First-principles data

Ti2SrO5 [Pnma, #62] | HSE06 with spin-orbit coupling where it matters, over all directions | CBM effective mass 2.00 mₑ
(0001)-oriented Ir2La4Te surface [R-3m, #166] | RPBE (remark: on (0001), next to Ir and La) | DFT-RPBE N2 dissociation barrier relative to the adsorbed molecule 1.34 eV | RPBE energy barrier for dissociative chemisorption of N2(g) 1.26 eV | DFT-RPBE energy of side-by-side N2 dissociation products -1.03 eV | RPBE transition-state energy for N2 dissociation 1.262 eV
Cd24Mg7SrTe32 [Fmm2, #42] | HSEsol | formation energy per atom -0.67 eV/atom
(11-20)-oriented MoMg3O6 surface [R-3, #148] | r2SCAN+rVV10 (remark: from the mean of two faces 0.6 eV apart; about 0.7 eV less on a face of like energy) | depth of the conduction band minimum below the vacuum level in semilocal DFT 3.98 eV | ionization potential (semilocal DFT) 6.80 eV
chalcopyrite SnBeAs2 | r2SCAN+rVV10 | formation energy of the most stable exchange antisite pair 0.95 eV
(0001)-oriented Ti9C2O4 surface [P-3c1, #165] | r2SCAN meta-GGA | vacuum work function 4.16 eV
C40 VSi2 [P6422] | r2SCAN+rVV10 | crystal density 4.77 g/cm^3 | energy above the convex hull of competing phases -133 meV atom⁻¹ | atomization energy per atom 5.35 eV/atom | N(E_F) 0.53 per eV per atom; vs expt.: density 4.63 g/cm³ (C40)
GaMn6ZrGe5 [P-6m2, #187] | r2SCAN meta-GGA | G-modulus 105 GPa | Young modulus 252 GPa
CrK2O3 [Cmc2_1, #36], element: O | r2SCAN meta-GGA | E_f(V_O) at the surface 4.59 eV
C6H12O8·H2O [C2/c] | HSE06 hybrid DFT | calculated min. direct gap 7.00 eV
monticellite (calcium magnesium orthosilicate) [Pnma, #62] | r2SCAN meta-GGA | magnetic moment per atom 0.00 μB/atom
anti-CdI2-type ditantalum carbide, non-spin-polarized | r2SCAN meta-GGA | crystal density 15.01 g/cm^3 | atomization energy per atom 8.49 eV/atom | N(E_F) 0.209 per eV per atom; vs expt.: Ta2C (P-3m1): density 15.1 g/cm³ (298 K); Ta2C (hexagonal): cohesive energy 8.58 eV per atom (atomization energy from thermochemical data at 298 K)
ordered TbTe0.5S0.5 [P6_3/mmc, #194] | r2SCAN meta-GGA | crystal density 7.93 g/cm^3 | N(E_F) 0.222 per eV per atom
(2 3 0)-oriented ordered HgTe0.75Se0.25 surface [Pmn2_1, #31] | r2SCAN meta-GGA (remark: on (230), C next to Hg, H to Se) | DFT-r2SCAN reaction barrier for CH4 dissociation from the adsorbed molecular precursor 2.36 eV | dissociative adsorption barrier of gas-phase CH4 (r2SCAN) 2.276 eV | E_ads(dissociated CH4, adjacent fragments, r2SCAN) 1.44 eV | CH4 dissociation TS energy (r2SCAN) 2.28 eV
Ni4Li3Ge2 [P-3m1, #164] | r2SCAN meta-GGA (remark: the magnetic order is undecided) | magnetic moment per atom 0.05 μB/atom
(1 3 -1)-oriented Cu2GeSeS2 surface [Cc, #9] | r2SCAN meta-GGA (remark: may be polar) | surface formation energy 0.45 J m-2
In2IrSm [Cmcm, #63] | r2SCAN meta-GGA | volume 22.4 Å³ per atom
Y7CuIn8Te16 [Cm] | HSEsol | formation energy per atom -1.00 eV/atom
SmLiO2 [P2_1/c, #14] | r2SCAN meta-GGA | ε_static (point-charge screening) 17.2
(1 0 3)-oriented Ti6ON2 surface [P4_2/mnm, #136] | r2SCAN+rVV10 | surface formation energy 2.80 J m-2
nickelic oxide [R-3c, #167] | r2SCAN meta-GGA | elongation of the equilibrium crystal shape 1.07 | flatness of the Wulff construction 1 | weighted surface energy γ̄ (Wulff shape) 1.20 J m-2 | E_form (5 nm NP) -0.977 eV/atom
CuTi2Sb3 [P-4m2, #115] | r2SCAN meta-GGA (remark: the magnetic order is undecided) | magnetic moment per atom 0.07 μB/atom
CuC2N3 [Cmcm] | DD-r2SCANH with spin-orbit coupling | DD-r2SCANH minimum direct gap minus fundamental gap 0.16 eV
(1 1 0)-oriented NbTi2O6 surface [P4_2/mnm, #136] | r2SCAN meta-GGA | H2 adsorption energy ΔE_ads in the molecular state from r2SCAN -0.16 eV